Calculated properties

Calculations on Sc$_4$HfTiO$_{10}$ (scandium hafnium titanium oxide) (Amm2, No. 38) with DFT-HSE06 (remark: doubtful: it includes the strain energy of another functional's geometry) yield an alloy formation enthalpy from the Cmcm parent compounds Sc$_2$TiO$_5$ and Sc$_2$HfO$_5$ of 2.059 meV/atom.
Calculations on the (1 0 1) face of NbCrN (niobium chromium nitride) (P4/nmm, No. 129) (11.1 Å film) with DFT-r2SCAN yield an E$_{surf}$ of 3.65 J/m².